DFT results

We ran GGA-PBEsol on RbMgIrCl6 (space group P312) and found that its B0 is 20 GPa.
When OsAsP (space group P2/m) is calculated with SevenNet-l3i5 (machine-learned potential), the atomic volume is 16.1 Å^3/atom.